clean ruthenium (0001) surface, reaction Hf(MeCp)2Me2 → Hf(MeCp)Me2* + MeCp* (Hf(MeCp)2Me2 = dimethylbis(methylcyclopentadienyl)hafnium) at a full inhibitor layer of butanethiol (bound by BuSH → C4H9S* + ½ H2; 5.7 per nm²), in-plane cell area 1.57 nm², pressure of the gas 10 Pa / transition-state theory on rev-vdW-DF2//r²SCAN+rVV10 (remark: not checked against measurements; a surface atom is drawn up, over an unknown barrier; from a constrained structure, not a true saddle; the top may be a constrained point on the way into the layer; with estimated vibrations) / decadic logarithm of the rate coefficient in s⁻¹ for reaction out of the adsorbed state at 250 °C -55.7
molybdenum (110) surface with an ordered (2×1) oxygen adlayer in three-fold hollows at half-monolayer coverage, reaction Hf(NMe2)4 → HfC6H18N3* + C2H6N* (Hf(NMe2)4 = tetrakis(dimethylamido)hafnium) at a full inhibitor layer of butanethiol (bound by BuSH → C4H9S* + ½ H2; 5.0 per nm²), less one molecule per cell,, in-plane cell area 1.82 nm², pressure of the gas 10 Pa / transition-state theory on rev-vdW-DF2//r²SCAN+rVV10 (remark: not checked against measurements; from a constrained structure, not a true saddle; the inhibitors move aside, over an unknown barrier; the reference layer relaxed to a lower form; with estimated vibrations) / decadic logarithm of the rate coefficient in s⁻¹ for reaction out of the adsorbed state at 250 °C -24.3
Co(0001) at full monolayer H* coverage on fcc sites, reaction MoO2Cl2 → MoOCl2* + O*, in-plane cell area 0.84 nm², pressure of the gas 10 Pa / transition-state theory on rev-vdW-DF2//r²SCAN+rVV10 (remark: this method missed its lab check on sticking probabilities; another reaction may be faster; from a constrained structure, not a true saddle; with estimated vibrations) / decadic logarithm of the rate coefficient in s⁻¹ for reaction out of the adsorbed state at 250 °C -12.5
bare (100) face of TiN, reaction RuCpEt(CO)2 → Ru(C5H5)(CO)2* + Et* (RuCpEt(CO)2 = dicarbonyl(cyclopentadienyl)(ethyl)ruthenium) at a full inhibitor layer of butanethiol (bound by BuSH → C4H9S* + ½ H2; 5.6 per nm²), less one molecule per cell,, in-plane cell area 1.78 nm², pressure of the gas 10 Pa / transition-state theory on rev-vdW-DF2//r²SCAN+rVV10 (remark: not checked against measurements; from a constrained structure, not a true saddle; its electronic state is in doubt; the inhibitors move aside, over an unknown barrier; the reference layer relaxed to a lower form; with estimated vibrations) / decadic logarithm of the rate coefficient in s⁻¹ for reaction out of the adsorbed state at 250 °C -25.4
bare (110) face of NiAl, reaction MoO2Cl2 → MoOCl2* + O* at a full inhibitor layer of butanethiol (bound by BuSH → C4H9S* + ½ H2; 6.5 per nm²), less one molecule per cell,, in-plane cell area 0.92 nm², pressure of the gas 10 Pa / transition-state theory on optB88-vdW//r²SCAN+rVV10 (remark: not checked against measurements; from a constrained structure, not a true saddle; the adsorbed precursor is ionized, so this holds only at about one per cell; the inhibitors move aside, over an unknown barrier; the rate leaves out the wait in a deeper state, so may be far too fast; the reference layer relaxed to a lower form; the top may be a constrained point on the way into the layer; with estimated vibrations) / decadic logarithm of the rate coefficient in s⁻¹ for reaction out of the adsorbed state at 400 °C 5.3
amorphous HfO2 with 6.7 OH per nm², reaction O-H* + Hf(NMe2)4 → O-Hf(NMe2)3* + HNMe2 (Hf(NMe2)4 = tetrakis(dimethylamido)hafnium) at a full inhibitor layer of p-toluidine (bound by toluidine + OH* → C7H8N* + H2O; 4.2 per nm²), 1.19 nm² cell, gas at 10 Pa / transition-state theory on HSE06-D3(BJ)//r²SCAN+rVV10 (remark: not checked against measurements; from a constrained structure, not a true saddle; one patch of a glass that a learned potential made; with estimated vibrations) / decadic logarithm of the rate coefficient in s⁻¹ for reaction out of the adsorbed state at 250 °C -49.4
bare Cu(111), reaction Ru(tmm)(CO)3 → Ru(tmm)(CO)2* + CO* (Ru(tmm)(CO)3 = tricarbonyl(trimethylenemethane)ruthenium) at a full inhibitor layer of 1-octanethiol (bound by OctSH → C8H17S* + ½ H2; 6.1 per nm²), 1.48 nm² cell, gas at 10 Pa / transition-state theory on rev-vdW-DF2//r²SCAN+rVV10 (remark: not checked against measurements; a surface atom is drawn up, over an unknown barrier; an inhibitor lifts off the surface, over an unknown barrier; from a constrained structure, not a true saddle; includes a rearrangement of the surface; the inhibitors move aside, over an unknown barrier; with estimated vibrations) / decadic logarithm of the rate coefficient in s⁻¹ for reaction out of the adsorbed state at 250 °C -37.7 / log10 of the reaction probability per surface collision at 250 °C -53.6
bare amorphous Al2O3, reaction Ru(tmm)(CO)3 → RuC7H6O3* (in which its C bonds to the surface's O; Ru(tmm)(CO)3 = tricarbonyl(trimethylenemethane)ruthenium), 1.11 nm² cell, gas at 10 Pa / transition-state theory on ωB97M-V//r²SCAN+rVV10 (remark: r2SCAN+rVV10 missed its lab check on sticking probabilities; one patch of a glass that a learned potential made; the adsorbed molecule has a nearly broken bond; with estimated vibrations) / decadic logarithm of the rate coefficient in s⁻¹ for reaction out of the adsorbed state at 250 °C 6.0
clean tungsten (110) surface, reaction [C4H9S]* + Mo(NtBu)2(NMe2)2 → NMe2* + [C4H9S]Mo(NtBu)2(NMe2) (Mo(NtBu)2(NMe2)2 = bis(tert-butylimido)bis(dimethylamido)molybdenum) at a full inhibitor layer of butanethiol (bound by BuSH → C4H9S* + ½ H2; 6.1 per nm²), less one molecule per cell,, in-plane cell area 1.48 nm², pressure of the gas 10 Pa / transition-state theory on optB88-vdW//r²SCAN+rVV10 (remark: not checked against measurements; from a constrained structure, not a true saddle; the reference layer relaxed to a lower form; with estimated vibrations) / decadic logarithm of the rate coefficient in s⁻¹ for reaction out of the adsorbed state at 250 °C -62.2
methylated amorphous SiO2 (a model of SiOCH), with 2.8 Si-CH3 and 1.4 OH per nm², carrying the product of O-H* + Mo(MeCp)(CO)2(NO) → O-Mo(CO)2(NO)* + MeCpH, reaction Mo(CO)2(NO)* + H2 → MoH(CO)2(NO)* + H* (with that H on an atom that held the fragment), in-plane cell area 1.45 nm², pressure of the gas 10 Pa / transition-state theory on ωB97M-V//r²SCAN+rVV10 (remark: not checked against measurements; one patch of a glass that a learned potential made; the slab may have a lower form; with estimated vibrations) / decadic logarithm of the rate coefficient in s⁻¹ for reaction out of the adsorbed state at 250 °C 3.3
wurtzite CoO(0001) with 5.7 bridging OH per nm² (a model of native cobalt oxide), reaction C4H12NSi* + H2 → C4H13NSi + H* at a full inhibitor layer of bis(dimethylamino)dimethylsilane (bound by SiMe2(NMe2)2 + H* → SiC4H12N* + C2H7N; 2.8 per nm²), in-plane cell area 1.40 nm², pressure of the gas 10 Pa / transition-state theory on rev-vdW-DF2//r²SCAN+rVV10 (remark: r2SCAN+rVV10 missed its lab check on layers' densities and losses; a higher saddle may lie on the way; this method nearly closes the oxide's gap; with estimated vibrations) / decadic logarithm of the rate coefficient in s⁻¹ for reaction out of the adsorbed state at 250 °C -11.2
hydroxylated rutile SnO$_2$ (110) slab with 4.7 terminal OH/nm² and 4.7 bridging OH/nm², reaction O-[C3H9Si]* + MoO2Cl2 → O-MoO2Cl* + [C3H9Si]Cl at a full inhibitor layer of (dimethylamino)trimethylsilane (bound by SiMe3(NMe2) + H* → SiC3H9* + C2H7N; 2.3 per nm²), in-plane cell area 1.29 nm², pressure of the gas 10 Pa / transition-state theory on rev-vdW-DF2//r²SCAN+rVV10 (remark: not checked against measurements; an unconfirmed saddle; sensitive to the slab's thickness; with estimated vibrations) / decadic logarithm of the rate coefficient in s⁻¹ for reaction out of the adsorbed state at 400 °C -4.5
a-WO$_3$ with 4.1 OH/nm² (W native oxide model), reaction C5H13O3Si* + H2O → C5H14O3Si + OH* at a full inhibitor layer of trimethoxy(propyl)silane (bound by Si(nPr)(OMe)3 + H* → SiC5H13O2* + CH4O; 2.0 per nm²), in-plane cell area 1.46 nm², pressure of the gas 10 Pa / transition-state theory on rev-vdW-DF2//r²SCAN+rVV10 (remark: r2SCAN+rVV10 missed its lab check on layers' densities and losses; a higher saddle may lie on the way; one patch of a glass that a learned potential made; with estimated vibrations) / decadic logarithm of the rate coefficient in s⁻¹ for reaction out of the adsorbed state at 250 °C -1.9
dimerized Si(100)-(2×1) surface saturated with one H atom per dimer atom, reaction Si-H* + Ru(dmpd)2 → Si-Ru(dmpd)* + Hdmpd (with further changes of bonds; Ru(dmpd)2 = bis(2,4-dimethylpentadienyl)ruthenium), in-plane cell area 1.18 nm², pressure of the gas 10 Pa / transition-state theory on rev-vdW-DF2//r²SCAN+rVV10 (remark: this method missed its lab check on sticking probabilities; a lower path may exist; crowded by its periodic images; the saddle may be that of another motion) / decadic logarithm of the rate coefficient in s⁻¹ for reaction out of the adsorbed state at 250 °C 1.7 / log10 of the reverse rate constant in s⁻¹ at 250 °C 3.4 / log10 of the reaction probability per surface collision at 250 °C -11.2
non-crystalline RuO$_2$ skin on Ru(0001) carrying 3.8 OH groups per nm² (native oxide of ruthenium, modelled), reaction [C5H7O2]* + Ru(EtCp)2 → EtCp* + [C5H7O2]Ru(EtCp)* (Ru(EtCp)2 = bis(ethylcyclopentadienyl)ruthenium) at a full inhibitor layer of acetylacetone (enol) (bound by Hacac + OH* → C5H7O2* + H2O; 2.5 per nm²), less one molecule per cell,, in-plane cell area 1.57 nm², pressure of the gas 10 Pa / transition-state theory on optB88-vdW//r²SCAN+rVV10 (remark: not checked against measurements; from a constrained structure, not a true saddle; its electronic state is in doubt; one patch of a glass that a learned potential made; with estimated vibrations) / decadic logarithm of the rate coefficient in s⁻¹ for reaction out of the adsorbed state at 250 °C -21.5
bare cubic TaN(100), distorted, reaction hexyne → C6H10* (in which its C bonds to the surface's N; hexyne = 3-hexyne), in-plane cell area 1.54 nm², pressure of the gas 10 Pa / transition-state theory on optB88-vdW//r²SCAN+rVV10 (remark: r2SCAN+rVV10 missed its lab check on sticking probabilities; a structure isn't fully relaxed; its electronic state is in doubt; the ideal slab's distortion is peculiar to this cell; with estimated vibrations) / decadic logarithm of the rate coefficient in s⁻¹ for reaction out of the adsorbed state at 250 °C -1.3